Computed values

1. anatase TiO₂, nearest-neighbor F_O–Mg_Ti pair: r2SCAN (remark: the host may rearrange around F_O–Mg_Ti(+1)) metastable transition level above valence band (+1/0) 0.27 eV
2. Hf(S₁₋ₓOₓ)₂ (x = 0.128) [P3̄m1], random alloy: HSE06 computed band gap with spin-orbit coupling 2.14 eV, least direct gap at the points calculated 3.11 eV, computed gap bowing 2.96 eV
3. Rb₂Pb(SeO₄)₂(0001) surface [R3̄m], top layer Rb, then 3 O, from the bulk band edges: HSE06 electron affinity 0.24 eV
4. BaAl₂Te₄(210) surface [P4/nbm], top layer BaTe (out of BaAl₂Te₂), then Te, Al₂Te (out of BaAl₂Te₂) and Te: r2SCAN+rVV10 surface energy 0.44 J/m²
5. Li₄GeO₄(111) surface [Cmcm], top layer O, then Li and 2 Li: r2SCAN filled surface states above valence top 0.37 eV, empty surface states below conduction bottom 0.19 eV, tensile surface stress averaged over directions 0.0 N/m
6. Y₃MnB₇(100) surface [Cmcm], top layer Y₃MnB₇, then Y₃MnB₇: r2SCAN surface energy 2.26 J/m²
7. HoNiB4 [I4/mmm], (111) surface, ending in 3 B over 4 B: r2SCAN work function 4.28 eV
8. wurtzite GaAs [P63mc], V on Ga's site: r2SCAN with HSE06 band edges unpaired electrons (charge 0) 2, unpaired electrons (charge -1) 3
9. GeₓRu₁₋ₓTe (x = 0.933) [R3m], random alloy: r2SCAN+rVV10 mixing energy 5.9 meV/atom, interaction parameter 0.188 eV per shared site, density 6.38 g/cm³, volume above Vegard's law -1.3 %
10. alphaII-VO(PO₄), point defect Ti_V: r2SCAN+rVV10 with HSE06 band edges (remark: further charges may be stable) unpaired electrons (charge +2) 1, unpaired electrons (charge 0) 1, unpaired electrons (charge -1) 0.00
11. tetragonal TbPO₄, point defect F_O, at the allowed chemical potentials that minimize its formation energy: r2SCAN with HSE06 band edges formation energy with Fermi level in mid gap 1.50 eV
12. CuZn2InSe4 [I-42m]: r2SCAN nearest neighbours (Cu–Se) 2.41 Å, nearest neighbours (Zn–Se) 2.47 Å, nearest neighbours (In–Se) 2.60 Å
13. clinoenstatite (MgSiO₃) [P2₁/c], point defect Vac_Mg, Wyck. 4e, frac. coords [0.24, 0.01, 0.46]: r2SCAN with HSE06 band edges emission width at 300 K (electron capture at charge -1) 0.85 eV
14. SnGeS₄ [C2/m]: r2SCAN+rVV10 exfoliation energy 16.8 meV/Å², exfoliation energy 61 meV/atom, layer ionisation energy 6.83 eV
15. ZrS₂ [P6₃mc], point defect N_S, site 2a: 0 0 0.12: HSE06 transition level above valence band (+1/-1) 0.14 eV, transition level below conduction band (+1/-1) 1.64 eV
16. NiGe(0001) surface [P6₃/mmc], top layer half a layer of Ni, then Ge: r2SCAN surface energy 2.04 J/m²
17. CuHg₂BS₄ [I4̄], point defect Vac_S: DD-RSH-CAM (remark: further charges may be stable) transition level above valence band (+2/0) 0.63 eV, transition level below conduction band (+2/0) 0.87 eV
18. CuAsO₄ [C2/m]: r2SCAN+rVV10 energy of formation -0.94 eV per atom
19. ScSbSe [P4/nmm], dilute Ir solute: r2SCAN (remark: it replaces Sb) heat of solution at saturation 1.66 eV, change of volume -6.8 Å³ per solute atom
20. NdPS [Pnma], point defect F_S, on the 4c site with fractional coordinates (0.01, 0.25, 0.32): HSE06 (remark: 4f levels left out) transition level above valence band (+1/0) 0.75 eV, transition level below conduction band (+1/0) 0.02 eV
21. alpha-quartz GeO2 [P3121], interstitial Li: HSE06 (remark: further charges may be stable) transition level above valence band (+1/0) 5.43 eV, transition level below conduction band (+1/0) 0.16 eV
22. Lu₂BiO₂(001) surface [I4/mmm], top layer half a layer of Bi, then Lu: r2SCAN outer atoms move out from slab middle (Bi) -0.02 Å
23. NaW2O5(AsO4) [P212121], As on W's site, site 4a at 0.11 0.11 0.65: r2SCAN with HSE06 band edges (remark: further charges may be stable) unpaired electrons (charge +2) 1, unpaired electrons (charge 0) 1, unpaired electrons (charge -1) 0.00
24. InO [I4/mmm], N on O's site, in the growth that favours it most: r2SCAN with HSE06 band edges (remark: further charges may be stable) formation energy with Fermi level in mid gap 2.39 eV